Ba3SrZr2O8 [Amm2], -1.5% uniaxial strain along [001] by GLLB-SC -> computed band-gap energy 5.90 eV
ordered MnSe0.5Te0.5, freestanding sheet by DFT-HSE06 -> computed band-gap energy 0.00 eV